optB88-vdW predicts that a neutral N vacancy (site 2 of 2) in TaWN (P31m) (27-atom cell, from the pure elements) (remark: doubtful: it includes the strain energy of another functional's geometry) has a defect formation enthalpy ΔH_f of 2.32 eV.

r2SCAN gives the neutral point defect V_As (site 2 of 3) in Zr2CuAs4 (P-4m2, tetragonal) (28-atom cell, chemical potentials of the pure elements) (remark: doubtful) a defect formation enthalpy ΔH_f of 0.28 eV.

HSE06 predicts that the neutral point defect W_Mn (site 1 of 4) in ordered W0.75Mo0.25Mn2 (P3m1, trigonal) (36-atom cell, chemical potentials of the pure elements) (remark: doubtful: it includes the strain energy of another functional's geometry) has a defect formation enthalpy ΔH_f of -1.32 eV.

SevenNet-l3i5 (machine-learned potential) gives the neutral point defect V_Ga (site 2 of 2) in Cu11Ga3 (Pm, monoclinic) (Ga-rich limit, 28-atom supercell) a defect formation enthalpy ΔH_f of 1.64 eV.